Simulation summary

DFT (LDA) run on γ-TiAl [P4/mmm], +2.4% biaxial strain in the (100) plane finished: calculated energy gap = 0.00 eV; vs experiment: unstrained TiAl (phase not stated): band gap = 0 eV (metallic, no gap)
DFT (PBEsol) run on Sr4BiSb [Cmcm, orthorhombic] finished: relative energy vs. I4mm ordering = 0.633 meV per atom
DFT (PBEsol) run on Ba3Ga3Si2NbO14 [P321], +3.6% shear strain between [1-100] and [0001] finished: elastic strain energy = 3.142 meV per atom, shear stress = 1.953 GPa
PBE+D3(BJ) run on ScPSe2Te2 [P-6m2, hexagonal] finished: volume = 23.6 A^3/atom
PBE+SOC run on CdSnMgO3 [Pmm2, orthorhombic], at 12 GPa finished: calculated energy gap = 0.00 eV
DFT (PBE) run on CdIn2S4 [Fd-3m] finished: directionally averaged hole effective mass (harmonic mean) = 0.925 m_e; vs experiment: hole mass = 0.3 m_e
PET-MAD-S 1.6 (machine-learned potential) run on ordered AgCl0.5Br0.5 [Imma, orthorhombic] finished: relative energy vs. R-3m ordering = 2.014 meV per atom
PET-MAD-S 1.6+D3(BJ) (machine-learned potential) run on ordered InP0.25As0.5Sb0.25 [P3m1, trigonal], P3m1 order with 10% unlike pairs finished: formation energy from the elements = -0.29 eV per atom